Ba3LaZn4 (P4/mmm); DFT-r2SCAN; interband part of Im ε(ω) at a photon energy of 3 eV 5.1; interband part of Im ε(ω) at a photon energy of 5 eV 3.4